Task: estimate the DFT (PBEsol) result for a (010) slab of yttrium scandium indium nitride (YScInN3) (Pmmn) (4.7 Å film).
Answer: ionization energy 3.89 eV